AuInPd (R-3m) was studied in r²SCAN (remark: doubtful: the cell is unstable against strain in DFT), where its elastic constant C11 equals 89.21 GPa, its elastic constant C12 equals 156.7 GPa, its elastic constant C13 equals 92.92 GPa, its elastic constant C33 equals 142.9 GPa and its elastic constant C44 equals -30.67 GPa.

GaAsO4 (I41/amd) was studied in GGA-PBEsol (remark: doubtful: the cell is unstable against strain in DFT), where its elastic constant C11 equals 167.4 GPa, its elastic constant C12 equals 198.0 GPa, its elastic constant C13 equals 143.4 GPa, its elastic constant C33 equals 347.1 GPa and its elastic constant C44 equals 7.63 GPa.

Within GGA-PBEsol, TaTi2C (P63/mmc) (remark: doubtful: the cell is unstable against strain in DFT) is found to have an elastic constant C11 of -189.5 GPa, an elastic constant C12 of 660.0 GPa, an elastic constant C13 of 86.98 GPa, an elastic constant C33 of 296.9 GPa and an elastic constant C44 of 13.80 GPa.

CuPdP (P4/nmm) was studied in GGA-PBEsol (remark: doubtful: the cell is unstable against strain in DFT), where its elastic constant C11 equals 192.4 GPa, its elastic constant C12 equals 152.6 GPa, its elastic constant C13 equals 145.8 GPa, its elastic constant C33 equals 262.2 GPa and its elastic constant C44 equals -127.0 GPa.

Within GGA-PBEsol, HfCrSi2C4 (P3m1) (remark: doubtful: the cell is unstable against strain in DFT) is found to have an elastic constant C11 of 341.3 GPa, an elastic constant C12 of 124.9 GPa, an elastic constant C13 of 102.6 GPa, an elastic constant C33 of 343.2 GPa and an elastic constant C44 of -18.41 GPa.

Within PET-OMat-S+D3(BJ) (machine-learned potential), Sr2HgO3 (R-3m) is found to have an elastic constant C11 of 80.20 GPa, an elastic constant C12 of 56.51 GPa, an elastic constant C13 of 51.35 GPa, an elastic constant C33 of 180.6 GPa and an elastic constant C44 of -247.3 GPa.

Al2PtPd (P4/mmm) was studied in MACE-MPA-0 (machine-learned potential), where its elastic constant C11 equals 153.7 GPa, its elastic constant C12 equals 172.6 GPa, its elastic constant C13 equals 160.4 GPa, its elastic constant C33 equals 217.6 GPa and its elastic constant C44 equals 75.99 GPa.

Within PET-OMat-S (machine-learned potential), Na2TlPSe4 (I-42m) (remark: doubtful: the cell is unstable against strain in DFT) is found to have an elastic constant C11 of 36.96 GPa, an elastic constant C12 of 14.55 GPa, an elastic constant C13 of 13.02 GPa, an elastic constant C33 of 22.77 GPa and an elastic constant C44 of 9.21 GPa.